Compound, Space group, System, Method, Result
MoMn3Ga2C2, P3m1, -, r²SCAN, E_form -0.15 eV/atom
tetragonal CuFeMn2N, "P4/mmm, no. 123", -, r²SCAN, volume 11.7 Å³ per atom
rhombohedral Cl6NiV, "R3, no. 146", "double counting: following, kelvin: 600", "PBEsol+DMFT at 600 K, paramagnetic", largest PM-state long-lived site magnetic moment along one axis calculated with DMFT 1.80 μB
orthorhombic HgS2Zn, "Pna21, no. 33", -, r2SCAN+rVV10, volume 22.2 Å³ per atom
monoclinic Be3Mo2N6W, "Cm, no. 8", -, HSE, computed minimum direct energy gap 2.08 eV
Mn3GeTe, P4/nmm, -, r2SCAN+rVV10, shear modulus 23 GPa; Young's modulus of elasticity 56 GPa
CaFeZnAs2, P4/nmm, -, r²SCAN, magnetic moment 0.00 μB/atom
orthorhombic Si3SrW5, "Pmm2, no. 25", -, r²SCAN, theoretical density 11.28 g cm⁻³; signed distance to the hull of all other phases (positive above) 55 meV per atom; cohesive energy (E_coh) 6.35 eV/atom; N(EF) 0.31 per eV per atom
RbOCN, Pbcm, -, r2SCAN+rVV10, theoretical density 3.02 g cm⁻³; signed distance to the hull of all other phases (positive above) -7 meV per atom; cohesive energy (E_coh) 5.16 eV/atom
HfMo2, I4/mmm, -, r²SCAN, magnetic moment 0.00 μB/atom
monoclinic P4S10, "Cc, no. 9", -, r2SCAN+rVV10, volume 29.5 Å³ per atom
orthorhombic Co2FeRh3, "Cmmm, no. 65", -, r²SCAN, volume 13.1 Å³ per atom
orthorhombic Lu2NiO4, "Cccm, no. 66", -, r2SCAN+U, E_form -2.84 eV/atom
monoclinic O6ScV2, "Cm, no. 8", -, HSE, computed band-gap energy 2.10 eV
(211)-oriented tetragonal BrCl4P surface, "P4/nmm, no. 129", -, r2SCAN+rVV10, surface energy γ 0.18 J/m2
orthorhombic InMo2N3, "Cmcm, no. 63", -, r²SCAN, volume 11.4 Å³ per atom